Task: estimate the r²SCAN+rVV10 result for layered hexagonal (held flat) GaN with Mg on 8.33% of the cation sites and Si on 8.33% of the cation sites (clamped to the wurtzite phase's (0001) plane at -2% biaxial strain, one quasi-random Ga40Mg4Si4N48 cell).
Answer: effective coordination number of Ga 3.1, mean bond length around Ga 1.827 Å, effective coordination number of Mg 3.4, mean bond length around Mg 1.929 Å, effective coordination number of Si 3.4 and mean bond length around Si 1.701 Å

Q: What does r²SCAN+rVV10 give for vacancy-compensated Ga-doped Hf0.5Zr0.5O2 in the antipolar Pbca structure, 12.5% Ga on cation sites, 3.12% V_O on O sites (clamped to the polar phase's (001) plane at -2% biaxial strain, in its own lowest orientation, one quasi-random Hf14Zr14Ga4O62 cell)?
A: The effective coordination number of Ga is 5.4, the mean bond length around Ga is 2.003 Å, the effective coordination number of Hf is 6.5, the mean bond length around Hf is 2.117 Å, the effective coordination number of Zr is 6.7 and the mean bond length around Zr is 2.145 Å.

Task: estimate the r²SCAN+rVV10 result for GaN in the NaCl (B1) structure containing 8.33% lithium and 16.7% hafnium on the metal sites (stress-free, one quasi-random Ga36Hf8Li4N48 cell).
Answer: effective coordination number of Ga 5.6, mean bond length around Ga 2.106 Å, effective coordination number of Li 5.7, mean bond length around Li 2.236 Å, effective coordination number of Hf 5.8 and mean bond length around Hf 2.166 Å

Q: What does r²SCAN+rVV10 give for layered hexagonal GaN alloyed with In (16.7% of the cation sublattice), flat layers imposed (clamped to the wurtzite phase's (0001) plane at +3% biaxial strain, one quasi-random Ga40In8N48 cell)?
A: The effective coordination number of Ga is 3.3, the mean bond length around Ga is 1.913 Å, the effective coordination number of In is 4.1, the mean bond length around In is 2.128 Å, the effective coordination number of N is 3.2 and the mean bond length around N is 1.933 Å.

Q: What does r²SCAN+rVV10 give for wurtzite GaN with Zn on 25% of the cation sites and Ge on 25% of the cation sites (stress-free, one quasi-random Ga24Zn12Ge12N48 cell)?
A: The effective coordination number of Ga is 3.9, the mean bond length around Ga is 1.940 Å, the effective coordination number of Zn is 3.9, the mean bond length around Zn is 2.012 Å, the effective coordination number of Ge is 3.9 and the mean bond length around Ge is 1.870 Å.